| Crystal | Symmetry | Functional | Result |
|---|---|---|---|
| orthorhombic MoNi2Pd | Pmmm, No. 47 | r²SCAN | ⟨V_Bader⟩(Mo) 13.3 Å3; ⟨V_Bader⟩(Ni) 11.3 Å3; ⟨V_Bader⟩(Pd) 15.1 Å3 |
| Sc5MgPt4 | P4/mmm | r²SCAN | calculated band-gap energy 0.00 eV |
| hexagonal LaRu | P63/mmc, No. 194 | r²SCAN | imaginary part of the dielectric constant due to interband transitions at 0.5 eV 14; imaginary part of the dielectric constant due to interband transitions at 0.75 eV 11; imaginary part of the dielectric constant due to interband transitions at 1 eV 11; imaginary part of the dielectric constant due to interband transitions at 1.25 eV 14; imaginary part of the dielectric constant due to interband transitions at 1.5 eV 25; imaginary part of the dielectric constant due to interband transitions at 2 eV 21 |
| NaLiBa2Br6 | P21/c | HSE | calculated direct band gap 5.87 eV; calculated Eg^SOC 5.71 eV; calculated SOC-corrected minimum direct gap 5.71 eV |
| hexagonal GdCuSi | P63/mmc, No. 194 | r²SCAN | Fermi-level DOS projected onto Gd 5d orbitals (per eV per Gd atom) 0.85; Fermi-level DOS projected onto Gd 4f orbitals (per eV per Gd atom) 0.016; Fermi-level DOS projected onto Cu 3d orbitals (per eV per Cu atom) 0.10; Fermi-level DOS projected onto Si 3p orbitals (per eV per Si atom) 0.25 |
| trigonal Sr2Ag6Sn | P-3m1, No. 164 | r²SCAN | imaginary part of the dielectric constant due to interband transitions at 0.5 eV 65; imaginary part of the dielectric constant due to interband transitions at 0.75 eV 74; imaginary part of the dielectric constant due to interband transitions at 1 eV 33; imaginary part of the dielectric constant due to interband transitions at 1.25 eV 31; imaginary part of the dielectric constant due to interband transitions at 1.5 eV 24; imaginary part of the dielectric constant due to interband transitions at 2 eV 15 |
| orthorhombic CsIrTeO6 | Imma, No. 74 | r2SCAN shifted to the HSE06 gap | refractive index na at 589 nm 3.60; refractive index at 589 nm for light polarized along b 2.20; index of refraction for c-polarized light (589 nm) 2.27 |
| orthorhombic Dy2ReC2 | Pnma, No. 62 | r²SCAN | electronic density of states at the Fermi level N(EF) 0.37 per eV per atom |